ωB97M-V//ωB97X-D3(BJ) run on gas-phase dissociative ionization e⁻ + Al2Me6 → AlMe3⁺ + AlMe3 + 2 e⁻ (remark: not checked against measurements) finished: thermochemical threshold at 0 K = 9.75 eV
B2GP-PLYP-D3(BJ)//ωB97X-D3(BJ) run on gas-phase DI channel e⁻ + LuI3 → 2e⁻ + LuI2⁺ + I (remark: not checked against measurements) finished: thermochemical threshold at 0 K = 10.60 eV
r2SCAN-D4//ωB97X-D3(BJ) run on reaction C4F10(g) + e⁻ → C2F5⁺(g) + C2F5(g) + 2e⁻, parent molecule: decafluorobutane finished: thermochemical threshold at 0 K = 12.68 eV
PBE0-D3(BJ)//ωB97X-D3(BJ) run on gas-phase dissociative electron attachment e⁻ + CuCp(NMe3) → Cu(NMe3) + Cp⁻ (remark: not checked against measurements) finished: thermochemical threshold at 0 K = 1.39 eV
PBE0-D3(BJ)//ωB97X-D3(BJ) run on gas-phase ion-pair formation e⁻ + BMeF → BF⁺ + CH3⁻ + e⁻ (remark: not checked against measurements) finished: thermochemical threshold at 0 K = 13.32 eV
B2GP-PLYP-D3(BJ)//ωB97X-D3(BJ) run on gas-phase dissociative ionization e⁻ + SiMe2(vinyl) → SiMe2 + C2H3⁺ + 2 e⁻ (remark: not checked against measurements) finished: thermochemical threshold at 0 K = 11.73 eV
B2GP-PLYP-D3(BJ)//ωB97X-D3(BJ) run on process CF3CH2CH3(g) + e⁻ → CH3CH2CF2(g) + F⁺(g) + 2e⁻, parent molecule: 1,1,1-trifluoropropane (remark: this method's mean absolute error is over its lab check's limit) finished: thermochemical threshold at 0 K = 22.71 eV
r2SCAN-D4//ωB97X-D3(BJ) run on gas-phase dissociative electron attachment e⁻ + Et2O → OEt⁻ + C2H5, parent molecule: diethyl ether (remark: not checked against measurements) finished: thermochemical threshold at 0 K = 1.68 eV
ωB97M-V//ωB97X-D3(BJ) run on gas-phase dissociative electron attachment e⁻ + SnMe2Cl2 → SnMe2Cl + Cl⁻ (remark: not checked against measurements) finished: thermochemical threshold at 0 K = 0.47 eV
B2GP-PLYP-D3(BJ)//ωB97X-D3(BJ) run on gas-phase dissociative ionization e⁻ + tBuOH → (CH3)2COH + CH3⁺ + 2 e⁻, parent molecule: tert-butanol (remark: this method's mean absolute error is over its lab check's limit) finished: thermochemical threshold at 0 K = 13.27 eV
r2SCAN-D4//ωB97X-D3(BJ) run on gas-phase dissociative ionization e⁻ + SnMe3(OH) → SnMe3 + OH⁺ + 2 e⁻ (remark: not checked against measurements) finished: thermochemical threshold at 0 K = 16.93 eV
ωB97M-V//ωB97X-D3(BJ) run on gas-phase dissociative ionization e⁻ + ScCl3(OMe2) → ScCl2(OMe2)⁺ + Cl + 2 e⁻ (remark: not checked against measurements) finished: thermochemical threshold at 0 K = 11.22 eV
PBE0-D3(BJ)//ωB97X-D3(BJ) run on dipolar dissociation (DD) channel e⁻ + AsO2(OH) → O⁻ + [AsO(OH)]⁺ + e⁻ (gas phase) (remark: not checked against measurements) finished: thermochemical threshold at 0 K = 11.86 eV
ωB97M-V//ωB97X-D3(BJ) run on the gas-phase dissociative ionization e⁻ + Hf(EtCp)(NMe2)2 → Hf(EtCp)(NMe2) + NMe2⁺ + 2 e⁻ (remark: not checked against measurements; spin-contaminated; a ground state's spin is unsure; the ion is taken intact, though it has a lower isomer) finished: thermochemical threshold at 0 K = 12.73 eV
PBE0-D3(BJ)//ωB97X-D3(BJ) run on gas-phase dissociative electron attachment e⁻ + SnMe3(acac) → SnMe3⁻ + acac, acac: acetylacetonato (remark: not checked against measurements) finished: thermochemical threshold at 0 K = 1.67 eV
B2GP-PLYP-D3(BJ)//ωB97X-D3(BJ) run on gas-phase dissociative ionization e⁻ + Si(CH2Ph)(OMe)3 → Si(OMe)3 + CH2Ph⁺ + 2 e⁻ (remark: not checked against measurements) finished: thermochemical threshold at 0 K = 10.73 eV
PBE0-D3(BJ)//ωB97X-D3(BJ) run on the gas-phase dissociative electron attachment e⁻ + MoO2(acac)2 → MoO(acac)2⁻ + O, acac: acetylacetonato (remark: not checked against measurements; a ground state's spin is unsure) finished: thermochemical threshold at 0 K = 4.39 eV
B2GP-PLYP-D3(BJ)//ωB97X-D3(BJ) run on process TeO2F(g) + e⁻ → TeO2(g) + F⁺(g) + 2e⁻ (remark: not checked against measurements) finished: thermochemical threshold at 0 K = 19.55 eV
B2GP-PLYP-D3(BJ)//ωB97X-D3(BJ) run on reaction Ti(SH)2(g) + e⁻ → Ti(SH)(g) + SH⁻(g) (remark: not checked against measurements) finished: thermochemical threshold at 0 K = 1.59 eV
B2GP-PLYP-D3(BJ)//ωB97X-D3(BJ) run on AlH⁻ formation through loss of neutral CF3 in DEA to gaseous AlH(CF3) (remark: not checked against measurements) finished: thermochemical threshold at 0 K = 1.76 eV
B2GP-PLYP-D3(BJ)//ωB97X-D3(BJ) run on gas-phase dissociative ionization e⁻ + MoO2Me → MoO2 + CH3⁺ + 2 e⁻ (remark: not checked against measurements) finished: thermochemical threshold at 0 K = 12.80 eV
B2GP-PLYP-D3(BJ)//ωB97X-D3(BJ) run on gas-phase dissociative electron attachment e⁻ + RhCp(C2H4) → RhCp⁻ + C2H4 (remark: not checked against measurements) finished: thermochemical threshold at 0 K = 1.51 eV
PBE0-D3(BJ)//ωB97X-D3(BJ) run on gas-phase ion-pair formation e⁻ + AcOtBu → (CH3)3COC(O)CH2⁺ (rearranged) + H⁻ + e⁻, parent molecule: tert-butyl acetate (remark: not checked against measurements) finished: thermochemical threshold at 0 K = 11.32 eV
B2GP-PLYP-D3(BJ)//ωB97X-D3(BJ) run on gas-phase DI channel e⁻ + SnOF2 → 2e⁻ + SnOF⁺ + F (remark: not checked against measurements; a ground state's spin is unsure) finished: thermochemical threshold at 0 K = 13.71 eV